zinc hexafluorostannate (Pm, monoclinic) / PBE0@PBE / calculated electronic band gap: 4.74 eV
Sn3GeSi2N8 (Pm, monoclinic), -1.5% uniaxial deformation along [010] / PET-OMat-S (machine-learned potential) / energy relative to the unstrained structure: 2.789 meV atom⁻¹ / uniaxial tensile stress (negative in compression): -4.470 GPa
Hf2NbTiO8 (P-42m), +0.8% uniaxial strain along [001] / DFT-PBE / lattice constant a: 5.078 Å / c: 5.052 Å / D_calc: 7.976 g/cm3 / average nearest-neighbour interatomic distance: 1.977 Å / minimum first-shell coordination distance d_min of Nb: 2.018 Å / distance from Nb to its farthest first-shell neighbor: 2.018 Å
CuPt-ordered In0.5Ga0.5Sb, +2.4% (0001) biaxial strain / DFT-PBE / volume per atom: 34.5 A^3/atom
Li2TiWO6 (R3), +2.4% uniaxial strain along [0001] / DFT-PBE / average transverse strain: -0.526 %
VNbO4 (Cmmm, orthorhombic), treated as non-magnetic / DFT-PBEsol / N(E) within ~0.4 eV of EF: 0.750 states/eV per atom / ΔE with respect to the FM-initialized state: 213.3 meV per V atom
Bi3SbTe6 (Pm, monoclinic), -1.2% uniaxial deformation along [100] / r2SCAN+D3(BJ) / volume per atom: 34.3 A^3/atom
ordered In0.5Ga0.5Se (P-6m2, hexagonal) / PBE+D3(BJ) / volume per atom: 26.9 A^3/atom
AgF (Pm-3m) / WC (remark: doubtful) / N(E) within ~0.2 eV of EF: 0.153 states/eV per atom
Cr2OSI2 (Pmm2), at 3 GPa / B3LYP / maximum site-projected spin moment: 3.058 μB
Al2O3 (R-3) / PBE+D3 (remark: doubtful: it includes the strain energy of another functional's geometry) / energy difference ΔE with respect to the Pna21 phase: 47.46 meV atom⁻¹
Cs2Sn2Cl3Br3 (P-4m2, tetragonal), +3.6% uniaxial deformation along [100] / DFT-PBE / energy relative to the unstrained structure: 5.645 meV atom⁻¹ / uniaxial tensile stress (negative in compression): 1.266 GPa